Computed values

r2SCAN+rVV10 gives a substrate-free HfO<sub>2</sub> film 8 cation layers thick, cut parallel to the (-111) plane of the monoclinic P21/c crystal (with 4 × (O replaced by 2 F) on each face per 44 Å² cell) (remark: not checked against measurements) an average nearest-neighbour bond length in cation plane 1 counted inwards from the surface (mean of upper and lower faces) of 2.097 Å, an average nearest-neighbour bond length in cation plane 2 counted inwards from the surface (mean of upper and lower faces) of 2.122 Å, an average nearest-neighbour bond length in cation plane 3 counted inwards from the surface (mean of upper and lower faces) of 2.125 Å and an average nearest-neighbour bond length in cation plane 4 counted inwards from the surface (mean of upper and lower faces) of 2.125 Å. r2SCAN+rVV10 predicts that a substrate-free ZrO<sub>2</sub> film 3 cation layers thick, cut parallel to the (111) plane of the monoclinic P21/c crystal (in-plane lattice relaxed, with areas as cut, bare) (remark: not checked against measurements) has an average nearest-neighbour bond length in cation plane 1 counted inwards from the surface (mean of upper and lower faces) of 2.101 Å and an average nearest-neighbour bond length in cation plane 2 counted inwards from the surface (mean of upper and lower faces) of 2.120 Å.